We ran RPBE on an Au monomer on Ru(10-10) (remark: the same calculation in r2SCAN+rVV10 missed its lab check on metal adatoms; the program warned about an electronic state; the slab's magnetism may be an artefact) and found that its E_ads (vs. isolated atom, negative = bound) is -2.917 eV.
We ran rev-vdW-DF2 on a single O adatom on bare CoSi2(111), ending in a Si-Co-Si trilayer (remark: not checked against measurements) and found that its E_ads (vs. isolated atom, negative = bound) is -5.623 eV.
When a single Ni adatom on Rh(111) is calculated with r²SCAN+rVV10 (remark: this method missed its lab check on metal adatoms; the slab's magnetism may be an artefact), the E_ads (vs. isolated atom, negative = bound) is -3.782 eV.
When a single Cr adatom on bare β-Si3N4(0001) is calculated with HSE06+D3(BJ)//r²SCAN+rVV10 (remark: the same calculation in r2SCAN+rVV10 missed its lab check on metal adatoms; the adatom is metastable, as it's lower once it enters or rearranges the surface; it lies within the top layers, so is no ordinary adatom; functionals disagree on its spin; the surface is metastable, as it has a lower form), the E_ads (vs. isolated atom, negative = bound) is -3.796 eV.
When a single Ni adatom on monolayer h-BN under 3% of biaxial tension is calculated with DFT (PBEsol) (remark: the same calculation in r2SCAN+rVV10 missed its lab check on metal adatoms), the E_ads (vs. isolated atom, negative = bound) is -1.765 eV.
When a Na monomer on Au(100) is calculated with DFT (PBEsol) (remark: the same calculation in r2SCAN+rVV10 missed its lab check on metal adatoms), the E_ads (vs. isolated atom, negative = bound) is -2.538 eV.
We ran DFT (PBEsol) on a single sodium adatom on the clean (100) surface of silicon with a p(2×2) buckled-dimer reconstruction (remark: the same calculation in r2SCAN+rVV10 missed its lab check on metal adatoms; probably depends on the cell's size) and found that its E_ads (vs. isolated atom, negative = bound) is -2.286 eV.
When a single copper adatom on platinum (111) subjected to 1.5% in-plane biaxial compression is calculated with RPBE (remark: the same calculation in r2SCAN+rVV10 missed its lab check on metal adatoms), the E_ads (vs. isolated atom, negative = bound) is -2.725 eV.
When a Hf monomer on Zn(0001) is calculated with DFT (PBEsol) (remark: the same calculation in r2SCAN+rVV10 missed its lab check on metal adatoms), the E_ads (vs. isolated atom, negative = bound) is -4.152 eV.
When a Ge monomer on Pd(100) is calculated with r²SCAN+rVV10 (remark: not checked against measurements; the slab's magnetism may be an artefact), the E_ads (vs. isolated atom, negative = bound) is -6.180 eV.
When a Pd adatom on bare InAs(110) is calculated with HSE06+D3(BJ)//r²SCAN+rVV10 (remark: the same calculation in r2SCAN+rVV10 missed its lab check on metal adatoms; the adatom is metastable, as it's lower once it enters or rearranges the surface; it lies within the top layers, so is no ordinary adatom), the E_ads (vs. isolated atom, negative = bound) is -3.202 eV.
We ran DFT (PBEsol) on one silver atom adsorbed on a 1T-phase PtS2 monolayer (remark: the same calculation in r2SCAN+rVV10 missed its lab check on metal adatoms) and found that its E_ads (vs. isolated atom, negative = bound) is -1.373 eV.
When the W monomer on Cu(111) with a quarter of the first-layer atoms replaced by Ta is calculated with DFT (PBEsol) (remark: the same calculation in r2SCAN+rVV10 missed its lab check on metal adatoms; the adatom is metastable, as it's lower once it enters or rearranges the surface; the adatom is partly embedded, or the surface buckles under it; the added element's arrangement is assumed), the E_ads (vs. isolated atom, negative = bound) is -5.574 eV.
When a Fe adatom on bare TiC(100) is calculated with r²SCAN+rVV10 (remark: this method missed its lab check on metal adatoms), the E_ads (vs. isolated atom, negative = bound) is -3.020 eV.
We ran r²SCAN+rVV10 on one sulfur atom adsorbed on a 1T-phase PtSe2 monolayer (remark: not checked against measurements) and found that its E_ads (vs. isolated atom, negative = bound) is -2.076 eV.
We ran r²SCAN+rVV10 on an isolated Sb atom on a single WSe2 layer (remark: not checked against measurements) and found that its E_ads (vs. isolated atom, negative = bound) is -0.251 eV.
We ran r²SCAN+rVV10 on a P monomer on Ag(111) (remark: not checked against measurements) and found that its E_ads (vs. isolated atom, negative = bound) is -2.908 eV.
We ran RPBE on the Co monomer on Ta(110) with a quarter of the first-layer atoms replaced by Ru (remark: the same calculation in r2SCAN+rVV10 missed its lab check on metal adatoms; the added element's arrangement is assumed) and found that its E_ads (vs. isolated atom, negative = bound) is -4.001 eV.
We ran DFT (PBEsol) on one magnesium atom adsorbed on a 1T-phase HfS2 monolayer (remark: the same calculation in r2SCAN+rVV10 missed its lab check on metal adatoms) and found that its E_ads (vs. isolated atom, negative = bound) is -1.750 eV.
We ran DFT (PBEsol) on an isolated Au atom on a single MoTe2 layer (remark: the same calculation in r2SCAN+rVV10 missed its lab check on metal adatoms) and found that its E_ads (vs. isolated atom, negative = bound) is -1.488 eV.
When a Na monomer on Ni(111) is calculated with RPBE (remark: the same calculation in r2SCAN+rVV10 missed its lab check on metal adatoms), the E_ads (vs. isolated atom, negative = bound) is -2.023 eV.
We ran DFT (PBEsol) on a single Ir adatom on bare α-quartz SiO2(0001), closed by siloxane bridges (remark: the same calculation in r2SCAN+rVV10 missed its lab check on metal adatoms) and found that its E_ads (vs. isolated atom, negative = bound) is -1.843 eV.
When a single Cl adatom on monolayer MoSe2 is calculated with r²SCAN+rVV10 (remark: not checked against measurements), the E_ads (vs. isolated atom, negative = bound) is -1.012 eV.
When a single Y adatom on bare tetragonal W2N(001), of the β-Mo2N type is calculated with rev-vdW-DF2 (remark: the same calculation in r2SCAN+rVV10 missed its lab check on metal adatoms; the surface is metastable, as it has a lower form), the E_ads (vs. isolated atom, negative = bound) is -4.963 eV.